Computed values

formula; symmetry; system; theory; remark; result
kotulskite (palladium monotelluride); P6_3/mmc, hexagonal; -2.25% [0001] uniaxial strain, lateral dimensions fixed; PET-OMat-S (machine-learned potential); without LO-TO splitting; highest-frequency Γ mode without LO–TO splitting 195 cm⁻¹
KNa4CuO2Se; P4/mmm; +3% uniaxial strain along [001], other dimensions held; r2SCAN+rVV10; -; calculated band gap 1.78 eV